Simulation summary

compound; symmetry; system; method; remark; result
OH⁻-driven cleavage of the Si-O linkage of Si(OH)3-OH in water; -; 6 added explicit waters, c(etchant) = 1 mol/L, along the associative path; PBE0-D3(BJ)/SMD//B3LYP-D4; "this method missed its lab check; the change with temperature is unreliable"; log10 of the reaction rate per bond in 1/s from the Eyring equation at 80 °C with 1 M etchant 3.5
Pt_6 cluster supported on a MoSe2 monolayer; -; lowest-energy 3D or upright configuration; r2SCAN+rVV10; -; "min. d(Pt–Pt), intracluster 2.49 Å; d_min(Se_surf) 2.31 Å; net Bader charge of the cluster -0.29 e; net Hirshfeld spin moment of the cluster 1.8 μ_B; cluster adhesion energy referenced to the unrelaxed gas-phase cluster in its supported shape (positive means bound) 5.40 eV"
non-crystalline In–Ga–Zn oxide with [In]:[Ga]:[Zn] = 10:1:1; -; O atom (of those within 4 Å) whose 1s level changes most at an O vacancy holding two H (charge 0); r2SCAN ΔSCF; "not checked against measurements; a learned potential made the glass; some sites include a lasting rearrangement of the glass"; "O 1s BE shift vs. the defect-free film's O mean (average of 7 sites) -0.04 eV; O 1s core-level binding energy shift relative to the O average in the defect-free film (minimum over 7 sites) -0.70 eV; E_b(O 1s, highest of 7 sites) − E_b(O 1s, defect-free film mean) 0.37 eV; site-to-site variation (1σ) in the O 1s core-level shift across 7 sites 0.36 eV"
single manganese adatom at the B-type step edge, with its triangular microfacet, on iridium (111); -; -; transition-state theory on r2SCAN+rVV10; "this method missed its lab check on barriers; the prefactor is assumed, and may be tenfold off"; "k_ex,down per path (T = 25 °C) 0.00014 s⁻¹; k_ex,down per path (T = 100 °C) 0.25 s⁻¹; k_ex,down per path (T = 250 °C) 1300 s⁻¹; k_ex,down per path (T = 400 °C) 150000 s⁻¹"
AlAs; F-43m; B on Al's site at the Al core of the 90° Shockley partial, Burgers vector 1/6⟨112⟩, line along ⟨110⟩, glide plane (111), core structure: glide set, with the double-period reconstruction, one defect per 16.1 Å of line; r²SCAN; -; "B nearest-neighbour distance at the dislocation core (q = 0) 2.13 Å; Löwdin Q(B), core site, charge state 0 -0.50 e; separation between the most favourable binding site and the centre of the dislocation core in charge state 0 3.0 Å; excess Voronoi volume of its most stable site in the clean dislocation core, for charge state 0 6.2 %"
α-Al2O3; R-3c; C on Al's site next to La on Al's site, charge -2, spin 1/2, about C1 symmetry, nucleus: La with 10 O at 2.13 to 3.09 Å and 1 C at 2.78 Å, part of the defect, 2.78 Å from the atom with the most spin; r2SCAN on HSE06 geometries; -; spin-up minus spin-down electron count in the atom's Voronoi cell 0.009 electrons
GaN; -; Cd_{Ga}–Si_{Ga} pair, charge +1, spin 1/2, about C1 symmetry, nucleus: Ga with 4 N at 1.93 to 1.95 Å, 1.95 Å from the atom with the most spin, the lower in isotropic coupling's size of 2 such; PBEsol on HSE06 geometries; the isotropic part lacks core polarization; "isotropic hyperfine parameter a(⁶⁹Ga) -45.2 MHz; ⁶⁹Ga anisotropic hyperfine parameter b (A∥ = a + 2b) 1.99 MHz"
substitutional Se replacing the dangling-bond N of the Ga3 back-bonded site near the Al2O3–GaN(0001) interface; -; interface 2 (Al2O3 on N-polar GaN(000-1)), 1.2 Å into the GaN; HISS; "one site in one model; shallow levels aren't counted"; defect charge q stable over the whole GaN bandgap 0.00 e
non-crystalline In–Ga–Zn oxide with [In]:[Ga]:[Zn] = 1:1:4; -; "O atom (bonded to 1 In and 3 Zn; 2.81 Å from the defect) at interstitial H (charge +1; as a hydroxyl; nearest metals Zn at 2.4 Å, Zn at 2.4 Å, Zn at 2.4 Å, Zn at 2.6 Å and In at 2.7 Å)"; HSE06 on r2SCAN geometries; "such values missed their lab check; a learned potential made the glass; includes a lasting rearrangement of the glass"; ¹⁷O quadrupolar coupling constant C_Q 3.38 MHz
non-crystalline In–Ga–Zn oxide with [In]:[Ga]:[Zn] = 1:3:6; -; "O atom (bonded to 2 Ga and 2 Zn; 2.86 Å from the defect) at interstitial H (charge -1; as a hydroxyl; nearest metals Zn at 2.3 Å, Zn at 2.5 Å, Ga at 2.6 Å, Ga at 2.6 Å and Zn at 2.7 Å)"; r²SCAN; "not checked against measurements; a learned potential made the glass; it may ionize in a larger cell; metals trap two of the electrons, and in HSE06 such forms are almost never as stable as charge +1; without the cell's charged background, about 0.2 eV higher per unit of positive charge; with the core hole its sign may differ"; "O 1s XPS binding energy shift (initial-state approximation) referenced to the mean of all O sites in the defect-free film 0.45 eV; defect-induced initial-state shift in the O 1s binding energy of the same atom -0.32 eV"
one argon atom introduced into the amorphous TaN structure; -; in one cell, at the most stable site, with nearby atoms N 2.54, Ta 2.62, N 2.71, Ta 2.77, N 2.79, N 2.80, Ta 2.85, N 2.91, Ta 3.34 Å away; r²SCAN; "a most stable site has a host atom moved to another place, and a lower one may have been missed; a learned potential made the glass"; "Ar vibrational frequency (frozen host, lowest of three modes) 184 cm-1; vibrational wavenumber of Ar in the frozen host (intermediate of three modes) 195 cm-1; ν_max of the three Ar modes (host fixed) 254 cm-1"
4-atom Mg cluster on bare β-Mo2N(001); -; minimum-energy surface-parallel geometry; PBEsol; -; "min. d(Mg–Mg), intracluster 3.13 Å; d_min(N_surf) 2.11 Å; net Bader charge of the cluster 3.98 e; net Hirshfeld spin moment of the cluster 0.0 μ_B; cluster adhesion energy referenced to the unrelaxed gas-phase cluster in its supported shape (positive means bound) 7.95 eV"
boron-doped amorphous silica (4 B per 15 Si, Si30B8O72 supercell); -; reaction Si-O + H2 → Si-H + H-O of one molecule with one Si-O bond, at one 1.63 Å bond picked for a low transition state and for a low product, with the attacked Si bonded to 4 O, and the leaving O to 1 B and 1 Si at an angle of 137° to the bond; r2SCAN+rVV10; "barely checked against measurements; the glass is a bond-switching model; probably about 0.2 eV too low, to judge by coupled cluster on molecules"; "E_TS (vs. free gas + empty glass) 2.11 eV; energy barrier relative to the most stable pre-reaction complex at the bond 2.04 eV"
monoclinic HfO2; -; Si_{Hf}, uncharged defect, silicon relaxed away from the ideal site; HSE06 (partly with r2SCAN force constants) + T-matrix; "not checked against measurements; the host's anharmonic force constants fit less well than usual"; lowest phonon scattering resonance frequency (sharp or broad) from phase-shift analysis 4.4 THz
interstitial Ti near the interface of SiO2 on Si(001) (model 2); -; 1.0 Å into the Si from interface 1, bonded to 3 O + 1 Si at charge +2, bonded to 3 O + 1 Si at charge -1; TASK; "one site in one model; a metastable level in HSE06"; +1/0 CTL with respect to the VBM of Si 0.45 eV
yttrium aluminum garnet (Al5O12Y3); -; Nb_{Y}; DD-RSH-CAM; -; "zero-phonon energy for electron capture at a centre of charge +2 4.52 eV; structural relaxation energy after a defect of charge +2 captures an electron 1.01 eV; mean phonon energy ħω for electron capture at q = +2 83 meV; lower limit of the Huang-Rhys parameter for electron capture at q = +2 12.1; classical ΔE_b for nonradiative electron capture at charge +2 3.05 eV; emission maximum assuming radiative electron capture by a center of charge +2 3.51 eV"
an extra Ir atom in amorphous SiO2 with one OH group to six Si; -; charge -1, Fermi level at mid-gap, mean over cells' lowest sites; r2SCAN+rVV10 on r2SCAN geometries; "not checked against measurements; the glass is a bond-switching model"; "heat of solution relative to bulk Ir 4.84 eV; E_sol vs. isolated Ir atom -2.74 eV"
wurtzite AlN; P63mc; Co on Al's site, charge -1, spin 3/2, about C3v symmetry, nucleus: N with 4 Al at 1.89 to 1.90 Å, 3.09 Å from the atom with the most spin; HSE06; -; "principal component of A(¹⁴N) with the smallest absolute value 0.35 MHz; intermediate-magnitude principal value of the ¹⁴N hyperfine tensor 0.35 MHz; largest-magnitude principal value of the ¹⁴N hyperfine tensor 1.25 MHz; core-polarization contribution to the ¹⁴N isotropic hyperfine coupling constant -0.13 MHz"
Au_6 on F-terminated TiN(111), F filling every site of the next N layer; -; lowest-energy 3D or upright configuration; r2SCAN+rVV10; an idealized termination; "min. d(Au–Au), intracluster 2.59 Å; d_min(F_surf) 2.85 Å; net Bader charge of the cluster 0.06 e; net Hirshfeld spin moment of the cluster 0.0 μ_B; cluster adhesion energy referenced to the unrelaxed gas-phase cluster in its supported shape (positive means bound) 0.74 eV"
non-crystalline In–Ga–Zn oxide with [In]:[Ga]:[Zn] = 3:2:1; -; "In atom (bonded to 5 O; to 4 O without the defect; 3.82 Å from the defect) at interstitial H (charge -1; as H on metal; nearest metals Ga at 1.7 Å, Ga at 1.9 Å, Ga at 2.8 Å, Ga at 2.9 Å and In at 3.3 Å)"; r²SCAN; "such values missed their lab check, which had only other elements; a learned potential made the glass; usually not the lowest form at this charge"; "¹¹⁵In C_Q -267 MHz; asymmetry parameter η of the electric field gradient tensor 0.61"
Ti(OiPr)4 adsorbed on hydroxylated rutile SnO2(110), with 4.7 terminal OH and 4.7 bridging OH per nm²; -; coverage 0.58 per nm², reacted: TiC12H29O4 (with H from the surface, on O); r2SCAN+rVV10; "not checked against measurements; depends on the slab's thickness; other products may be lower"; reactive chemisorption energy, gas-phase reference (negative = exothermic) -1.78 eV
missing arsenic atom near the interface of In0.5Al0.5As coherently grown on In0.5Ga0.5As(001); -; 9.5 Å into the In0.5Ga0.5As from interface 2, at a site bonded to 2 Ga + 2 In, Fermi level at the VBM of In0.5Ga0.5As, against grey As; HSE06; "one site in one model; the defect moves or rebonds away from this site; not converged with the cell's size; not checked against measurements"; defect formation energy in charge state -3 5.67 eV
cubic O3Y2; Ia-3; Al_{Y}–V_{O} pair, charge -2, C1 symmetry, atom: the defect's Al, with 2 O as neighbours; r²SCAN; -; "Einstein wavenumber ν̃_E in the stiffest direction with the remaining atoms held fixed 419 cm-1; ν̃_E (intermediate-stiffness axis, all other atoms fixed) 352 cm-1; Einstein wavenumber along the softest principal axis (all other atoms fixed) 271 cm-1"
Pca2₁ Hf0.5Zr0.5O2 with 6.25% Y on cation sites and 3.12% H on anion sites; -; fully relaxed Hf15Zr15Y2O62H2 supercell, one special quasi-random structure; PBEsol; not checked against measurements; calculated electronic band gap (counting any defect levels) 4.0 eV
β-Ga2O3; -; Al_{Ga}–Be_{Ga} pair, charge +1, spin 1, on the Ga site with 4 O at a mean 1.84 Å and the Ga site with 6 O at a mean 2.00 Å, about C1 symmetry, nucleus: Ga with 4 O at 1.81 to 1.93 Å, 3.37 Å from the atom with the most spin; HSE06; the isotropic part lacks core polarization; "isotropic hyperfine parameter a(⁶⁹Ga) -33.0 MHz; ⁶⁹Ga anisotropic hyperfine parameter b (A∥ = a + 2b) -0.56 MHz"
ZrSiO4; I41/amd; Al on Si's site next to interstitial H, charge +1, spin 1/2, about C1 symmetry, nucleus: O with 1 Si at 1.64 Å and 2 Zr at 2.19 to 2.32 Å, 2.79 Å from the atom with the most spin; r2SCAN on HSE06 geometries; in a test radical the isotropic part was over 25% off the all-electron value; "¹⁷O hyperfine coupling (A_xx + A_yy + A_zz)/3 -5.71 MHz; axial component of the ¹⁷O hyperfine tensor, (A∥ − A_iso)/2 -5.84 MHz"
non-crystalline In–Ga–Zn oxide with [In]:[Ga]:[Zn] = 2:3:1; -; "O atom (neighbours Zn at 2.01 Å (which has 3 O), In at 2.12 Å (5 O), In at 2.15 Å (6 O), In at 2.30 Å (6 O); 2.71 Å from the defect) at an O vacancy (charge 0; the missing O was bonded to 2 In, 1 Ga and 1 Zn; nearest metals Zn at 1.6 Å, Ga at 1.7 Å, In at 2.4 Å, In at 2.6 Å and In at 3.5 Å)"; r2SCAN with a full core hole; "such values missed their lab check; a learned potential made the glass"; "change in oxygen K-edge X-ray absorption onset energy from that of the same atom without the defect 0.00 eV; O K-edge XANES centroid shift (same atom, with defect minus without) 0.00 eV"
α-cristobalite SiO2(101) surface with 4.9 single silanols/nm²; -; etch step (*CH2)Si(CH3)3 + HF(g) + H2O(g) → *CH3 + H2O(g) + SiF(CH3)3(g) (HF breaking the last Si-C back bond, with H2O as the proton's relay), computational cell spanning 1.63 nm² in the surface plane; RPBE//r2SCAN+rVV10; not checked against measurements; "ΔE_ads of the co-adsorbed reactant pair (negative if favorable) -0.84 eV; E_rxn (non-interacting products minus non-interacting reactants) -1.73 eV; E(adsorbed products) − E(separated reactants) -1.69 eV; desorption energy E_des of both gas-phase products -0.03 eV"
amorphous In-Ga-Zn oxide (In:Ga:Zn = 3:1:2); -; "In atom (with a share of the trapped electrons; neighbours O at 2.18, 2.25, 2.26, 2.36 and 2.43 Å; nearest metal Zn at 2.84 Å; 1.83 Å from the defect) at an O vacancy (charge 0; the missing O was bonded to 1 In and 2 Zn; nearest metals Zn at 1.7 Å, Zn at 1.8 Å, In at 1.8 Å, In at 3.2 Å and Ga at 3.5 Å)"; r²SCAN; a learned potential made the glass; excess s-electron population in the atomic sphere over that of the same atom in the absence of the defect 0.09
the reaction Ti(N(CH3)2)3(Cp)* → Ti(N(CH3)2)2(Cp)* + N(CH3)2* on Si-terminated TiSi(210) (axes b < c < a); -; -; harmonic transition-state theory on r2SCAN+rVV10//rev-vdW-DF2; the same calculation in rev-vdW-DF2 missed its lab check on barriers; "log10 of the forward rate constant in s⁻¹ at 200 °C 4.5; log10 of the forward rate constant in s⁻¹ at 300 °C 5.8; log10 of the forward rate constant in s⁻¹ at 400 °C 6.7; log10 of the reverse rate coefficient in s⁻¹ per surface site at 300 °C, for unit coverages of the reacting species -4.4; log10 of the reaction probability per gas-surface collision at 300 °C -3.0"
RhF6* dissociation to RhF5* + F* on O/Rh(111) with 9.9 O atoms/nm²; -; 1.01 nm² of surface per periodic cell; RPBE//rev-vdW-DF2; "the barrier may be too high, as the path starts above the reactants' lowest state; the layer rearranges into a higher form than its reference, and a lower one may exist; the search may have missed a lower arrangement of the layer; no saddle was found on the path; it binds differently on the clean surface"; shift in the gas-referenced energy maximum of the proposed path relative to the clean surface 2.74 eV
monoclinic BiSbTe3; P2/m; Ru_{Bi}, ordered alloy; r2SCAN+rVV10; -; "distance between Ru and its nearest neighbor Te in the -1 charge state 2.67 Å; Δr(Ru) from the lattice site, q = -1 0.27 Å"